First-principles data

Q: What does DFT (LDA) give for a (112̄0) slab of trigonal ordered CaZnS₁.₅Se₀.₅ [P3m1, No. 156] (4.2 Å film)?
A: The ionization energy is 5.8 eV.